Computed values

Formula  Method  Remark  ΔrE for separately adsorbed species [eV]
elementary step SiHF2* + * → SiHF* + F* on Mo5Si3(110) with Si termination  r²SCAN+rVV10//rev-vdW-DF2  not checked against measurements  0.74
reaction Al(N(CH3)2)2(Cp)* → Al(N(CH3)2)2* + (Cp)* on Al/Cu-terminated θ-CuAl2(101)  RPBE//rev-vdW-DF2  this method puts whole depositions too far uphill; the surface itself rearranges  -0.01